Calculated properties

Compound  Symmetry  Case  Method  Remark  Axial hyperfine parameter b of ⁹¹Zr (defined by A∥ = a + 2b) [MHz]
monoclinic ZrO<sub>2</sub>  P2<sub>1</sub>/c, No. 14  yttrium–aluminum defect pair (Y<sub>Zr</sub>–Al<sub>Zr</sub>), charge -1, spin 1/2, about C1 symmetry, nucleus: Zr with 7 O at 2.08 to 2.22 Å, 3.2 Å from the atom with the most spin  r2SCAN on HSE06 geometries  this charge is never the stable one; the isotropic part lacks core polarization; in a test radical the isotropic part was over 25% off the all-electron value  0.25
HfO<sub>2</sub>  Pca2<sub>1</sub>, No. 29  oxygen–zirconium defect pair (O<sub>i</sub>–Zr<sub>Hf</sub>), charge -1, spin 1/2, about C1 symmetry, nucleus: Zr with 8 O at 2.05 to 2.32 Å, part of the defect, 4.3 Å from the atom with the most spin  DD-PBE0 on HSE06 geometries  this charge is never the stable one; the electron may be partly the host's own; the isotropic part lacks core polarization  -4.82